Simulation summary

According to HSE06, ZrRu5Si4 (space group P4/mmm) has an electronic density of states near the Fermi level (within about 0.2 eV) of 0.272 states/eV per atom. At the HSE06 level, Cs₃TaO₂S₂ (space group Imm2) shows a calculated E_g^dir of 4.096 eV.